First-principles data

| Crystal | Symmetry | System | experiment | Functional | Remark | Conduction band minimum below the vacuum level [eV] |
|---|---|---|---|---|---|---|
| H2P2ZrO6 | P-3 | sheet, 2 layers | - | LDA | - | 2.4 |
| (100)-oriented ZrHgS$_{2}$ surface | C2/c | t$_{film}$ = 6.2 Å | - | r2SCAN | - | 4.3 |
| ZnTe | Pmmn | (100) surface, 8.6 Å film | ZnTe (F-43m): electron affinity 3.5 eV (approximate value) | HSEsol | - | 3.4 |
| (110)-oriented TlInF$_{3}$ surface | C2/m | t$_{film}$ = 16.7 Å | - | r2SCAN+SOC | - | 3.3 |
| ecandrewsite (ZnTiO$_{3}$) | - | (10$\bar{1}$1) facet, t$_{film}$ = 12.5 Å | - | PBEsol | - | 3.9 |
| LiTlCl$_{4}$ | C2/m | 2D form, 1 monolayer | - | optB86b-vdW | - | 5.7 |
| MgBi$_{2}$F$_{12}$ | P$\bar{1}$ | 2D form, 1 monolayer | - | HSE06+D3 | - | 7.3 |
| (11$\bar{2}$0)-oriented ordered In$_{0.75}$Ga$_{0.25}$As surface | P3m1 | t$_{film}$ = 8.4 Å | - | HSE06 | - | 3.7 |
| MgBe2P2 | P-3m1 | (11-20) surface, 7.3 Å film | - | HSEsol | - | 3.5 |
| GaBr$_{2}$ | - | thin (001)-oriented layer, ≈10 Å thick, Br → Cl substitution at the outermost Br sites | - | rev-vdW-DF2 | - | 4.0 |
| (11$\bar{2}$0)-oriented KLi$_{2}$AcBi$_{2}$ surface | P$\bar{3}$m1 | t$_{film}$ = 7.3 Å | - | PBEsol | - | 3.0 |
| (010)-oriented RbGeF$_{2}$Cl surface | P2$_{1}$/m | t$_{film}$ = 18.0 Å | - | SG4 | - | 2.2 |
| Ga2TeSe | Pnma | sheet, 2 layers | - | r2SCAN+D3(BJ) | - | 3.8 |
| (100)-oriented CdZn$_{4}$SSe$_{4}$ surface | I$\bar{4}$m2 | t$_{film}$ = 6.0 Å | - | r2SCAN | - | 3.6 |
| (100)-oriented orthorhombic MgSnN$_{2}$ surface | - | t$_{film}$ = 14.8 Å | - | PBEsol | - | 4.5 |
| HfSnPtSe$_{6}$ | - | neutral point defect $\mathrm{Se_{Pt}}$ in a sheet, 36 atoms/cell | - | HSE06 | - | 4.9 |
| Sr2AuN (010) | P21/m | 7.8 Å thick | - | HSE06 | - | 2.7 |
| (100)-oriented Ga$_{5}$PAs$_{2}$Sb$_{2}$ surface | I$\bar{4}$m2 | t$_{film}$ = 4.1 Å | - | HSE06 | - | 3.7 |
| (100)-oriented Cu$_{2}$SiTe$_{3}$ surface | Imm2 | t$_{film}$ = 4.2 Å | - | PBEsol | - | 4.0 |
| (100)-oriented GaAl$_{2}$N$_{3}$ surface | I$\bar{4}$m2 | t$_{film}$ = 9.4 Å | - | HISS | - | 2.6 |
| (010)-oriented TiVO$_{4}$ surface | P2$_{1}$/m | t$_{film}$ = 7.3 Å | - | PBEsol | - | 5.0 |
| Hg5SeTe4 | I-4 | (100) surface, 15.3 Å film | - | HSE06 | - | 4.3 |
| (11$\bar{2}$0)-oriented Ga$_{3}$AlAs$_{3}$Sb surface | R3m | t$_{film}$ = 6.1 Å | - | PBEsol | - | 4.9 |
| In$_{3}$GaSe$_{3}$S | Pm | 2D form, 2-layer-thick film | - | TM | doubtful | 4.2 |
| Sn$_{2}$PtS$_{6}$ | C2/m | 2D form, 1 monolayer | - | r2SCAN+rVV10 | - | 4.9 |
| (10$\bar{1}$0)-oriented K$_{2}$AgNiBr$_{6}$ surface | R$\bar{3}$ | t$_{film}$ = 6.3 Å | - | LDA | - | 6.1 |
| WMo3Se4Te4 | Cm | sheet, 1 layer | - | HSE06+D3 | doubtful | 4.0 |
| (11$\bar{2}$0)-oriented BaHfAs$_{2}$ surface | P6$_{3}$/mmc | t$_{film}$ = 8.0 Å | - | PBEsol | - | 3.2 |
| NaAgC2 | P4/mmm | (110) surface, 13.1 Å film | - | PBEsol+D3 | - | 3.8 |
| (100)-oriented InAl$_{2}$NP$_{2}$ surface | Imm2 | t$_{film}$ = 9.4 Å | - | PBEsol | - | 4.2 |
| YSeF | P63/mmc | (11-20) surface, 5.9 Å film | - | rev-vdW-DF2 | - | 3.9 |
| (100)-oriented Cs$_{2}$IrClBr$_{5}$ surface | I4mm | t$_{film}$ = 7.4 Å | - | r2SCAN+D3(BJ)-ATM | - | 5.9 |